Q: What does r²SCAN on r²SCAN+rVV10 geometries give for the reaction Si-O + HCl → Si-Cl + H-O of one molecule with one Si-O bond in low-density amorphous SiO2 (at one 1.63 Å bond picked as typical, with the attacked Si bonded to 4 O, and the leaving O to 2 Si at an angle of 127° to the bond) (remark: not checked against measurements; the glass is a bond-switching model)?
A: The insertion energy of the intact molecule from the gas phase to a site beside the bond in the empty glass is -0.18 eV.